According to GGA-PBEsol, an uncharged 180° domain wall in an NbOI2-type monolayer of NbOFCl (F above, Cl below) (started within a pair of chains, two walls per 4 cells) (remark: not checked against measurements; the wall may be at a saddle, and functionals differ widely) has a DW energy E_DW (negative if the striped state is preferred) of -0.66 meV/Å, a DW thickness via the steepest gradient between neighboring rows of 2.7 Å and a peak polar displacement between the walls normalised to that of the uniformly polarised layer of 1.03.
At the GGA-PBEsol level, a charge-neutral 180° DW in monolayer SnS-type GeSe (at +2% strain along the armchair axis with the other axis held, started between two rows, two walls per 6 cells) (remark: not checked against measurements; the wall may be at a saddle, and functionals differ widely) shows a DW energy E_DW (negative if the striped state is preferred) of 40.78 meV/Å and a peak polar displacement between the walls normalised to that of the uniformly polarised layer of 0.56.
According to GGA-PBEsol, an uncharged 180° domain wall in an SnS-type monolayer of SnGeS2 (Ge and S above, Sn and S below) (started on a row with a lower metal, two walls per 6 cells) (remark: not checked against measurements; the wall may be at a saddle, and functionals differ widely) has a DW energy E_DW (negative if the striped state is preferred) of 42.92 meV/Å and a peak polar displacement between the walls normalised to that of the uniformly polarised layer of 0.98.
According to r²SCAN+rVV10, an uncharged 180° domain wall in an SnS-type monolayer of Sn2STe (Sn and S above, Sn and Te below) (started between two rows, two walls per 10 cells) (remark: not checked against measurements; the wall may be at a saddle, and functionals differ widely) has a DW energy E_DW (negative if the striped state is preferred) of 53.80 meV/Å, a DW thickness via the steepest gradient between neighboring rows of 4.4 Å and a peak polar displacement between the walls normalised to that of the uniformly polarised layer of 0.99.